Calculated properties

bare Mo(110), W atom (in Cl3W; bonded to 3 Cl, and to 3 Mo of the surface) of the adsorbed product of the step WCl4* → WCl3* + Cl* (earlier: WCl5 dissociates at its bond to Cl), coverage 0.89 per nm²
functional: r2SCAN ΔSCF on r2SCAN+rVV10 geometries
remark: its lab check passed, but had no case like this; its calibration, in a metal, may not carry over; the product may have lower forms; less sure for a transition metal in a compound
core-level W 4f7/2 binding energy (from the Fermi level, calibrated to one measured line): 31.19 eV

OH-covered a-SiO2 with 4.1 OH nm⁻², reaction O-H* + (O)2Zr(NMe2)2* → (O)3Zr(NMe2)* + HNMe2 (later ligand exchange; following O-H* + Zr(NMe2)4 → O-Zr(NMe2)3* + HNMe2 and then O-H* + O-Zr(NMe2)3* → (O)2Zr(NMe2)2* + HNMe2; the grafted Zr is bonded to two O of the surface), lateral cell area of 1.45 nm²
functional: ωB97M-V//r2SCAN+rVV10 with a CCSD(T) cluster correction
remark: r2SCAN+rVV10 missed its lab check on barriers; may be largely strain; no saddle was found; one patch of a glass that a learned potential made
overall barrier (largest rise from any state to a later one, desorption included): 1.12 eV